{"compound": "ZrScO3", "space_group": "R32", "system": "(0001) facet", "method": "r2SCAN meta-GGA", "specific surface energy [J/m²]": 1.31}
{"compound": "Mn2SiO4", "space_group": "I-42d", "system": "(101) surface", "method": "r2SCAN meta-GGA", "specific surface energy [J/m²]": 1.11}
{"compound": "MoFeCl6", "space_group": "P-31m", "system": "(11-20) facet", "method": "r2SCAN+U+rVV10", "specific surface energy [J/m²]": 0.12}
{"compound": "Y2BaS4", "space_group": "P-4m2", "system": "(001) facet", "method": "r2SCAN+rVV10", "specific surface energy [J/m²]": 0.72}
{"compound": "CuSnCl3", "space_group": "R-3c", "system": "(01-12) surface", "method": "r2SCAN+rVV10", "specific surface energy [J/m²]": 0.17}
{"compound": "BeBrF", "space_group": "Pbcm", "system": "(100) facet", "method": "r2SCAN+rVV10", "specific surface energy [J/m²]": 0.09}
{"compound": "w-BN", "system": "(21-30) facet", "method": "r2SCAN meta-GGA", "specific surface energy [J/m²]": 2.34}
{"compound": "GaLiI4", "space_group": "P21/c", "system": "(10-1) facet", "method": "r2SCAN+rVV10", "specific surface energy [J/m²]": 0.17}
{"compound": "AgMoAsS", "space_group": "P3m1", "system": "(11-20) facet", "method": "r2SCAN+rVV10", "specific surface energy [J/m²]": 1.59}
{"compound": "antiperovskite CuCo3N", "system": "(210) facet", "method": "r2SCAN meta-GGA", "specific surface energy [J/m²]": 1.98}
{"compound": "Ni12Al11Si", "space_group": "P4/mmm", "system": "(203) surface, no spin", "method": "r2SCAN meta-GGA", "specific surface energy [J/m²]": 1.70}
{"compound": "AlCo6Ge", "space_group": "P4/mmm", "system": "(113) facet", "method": "r2SCAN meta-GGA", "specific surface energy [J/m²]": 2.16}
{"compound": "SrCaVWO6", "space_group": "P-1", "system": "(121) surface", "method": "r2SCAN meta-GGA", "specific surface energy [J/m²]": 1.49}
{"compound": "Zr3O3N2", "space_group": "Cmcm", "system": "(110) facet", "method": "r2SCAN meta-GGA", "specific surface energy [J/m²]": 1.10}
{"compound": "Bi3SbTe6", "space_group": "P21/m", "system": "(20-5) surface", "method": "r2SCAN+rVV10", "remark": "may be polar", "specific surface energy [J/m²]": 0.24}
{"compound": "Cs2Se2O7", "space_group": "C2/c", "system": "(111) surface", "method": "r2SCAN meta-GGA", "specific surface energy [J/m²]": 0.16}
{"compound": "KSnAs", "space_group": "P63mc", "system": "(10-11) surface", "method": "r2SCAN+rVV10", "remark": "may be polar", "specific surface energy [J/m²]": 0.63}
{"compound": "GaAgI4", "space_group": "I-4", "system": "(213) facet", "method": "r2SCAN meta-GGA", "specific surface energy [J/m²]": 0.10}
{"compound": "ordered K0.5Na0.5Mn2AsTe", "space_group": "Amm2", "system": "(001) facet", "method": "r2SCAN+rVV10", "remark": "may be polar", "specific surface energy [J/m²]": 0.33}
{"compound": "Sn2Co4Ti2HfSb", "space_group": "Imm2", "system": "(010) facet", "method": "DFT (PBEsol)", "specific surface energy [J/m²]": 1.89}
{"compound": "SrCsBr3", "space_group": "Pnma", "system": "(010) facet", "method": "r2SCAN meta-GGA", "specific surface energy [J/m²]": 0.20}
{"compound": "YCo", "space_group": "P63/mmc", "system": "(11-20) surface", "method": "r2SCAN meta-GGA", "specific surface energy [J/m²]": 1.47}
{"compound": "Sn3InSb", "space_group": "Imma", "system": "(114) facet", "method": "r2SCAN+rVV10", "specific surface energy [J/m²]": 0.63}
{"compound": "Ti4Mn2N", "space_group": "Fd-3m", "system": "(311) surface", "method": "r2SCAN meta-GGA", "specific surface energy [J/m²]": 2.18}
{"compound": "Rh3Co2", "space_group": "P-3m1", "system": "(01-12) facet", "method": "r2SCAN meta-GGA", "specific surface energy [J/m²]": 2.10}
{"compound": "Th2Se3", "space_group": "P-4m2", "system": "(112) facet", "method": "r2SCAN meta-GGA", "specific surface energy [J/m²]": 0.75}
{"compound": "SnGaSb", "space_group": "P63/mmc", "system": "(11-20) facet", "method": "r2SCAN+rVV10", "specific surface energy [J/m²]": 0.69}
{"compound": "AgSbSe", "space_group": "P-1", "system": "(101) facet", "method": "r2SCAN+rVV10", "remark": "perhaps lowered by a distortion", "specific surface energy [J/m²]": 0.45}
{"compound": "Co3Mn2Ge", "space_group": "R-3m", "system": "(10-17) facet", "method": "r2SCAN meta-GGA", "specific surface energy [J/m²]": 1.95}
{"compound": "RbF", "space_group": "Cmcm", "system": "(010) facet", "method": "r2SCAN meta-GGA", "remark": "perhaps lowered by a distortion", "specific surface energy [J/m²]": 0.26}
{"compound": "ZnPt2Sc", "space_group": "Fm-3m", "system": "(331) facet", "method": "r2SCAN meta-GGA", "specific surface energy [J/m²]": 1.44}
{"compound": "Tc4MoLa5LiKO18", "space_group": "Pc", "system": "(210) facet", "method": "r2SCAN meta-GGA", "specific surface energy [J/m²]": 1.27}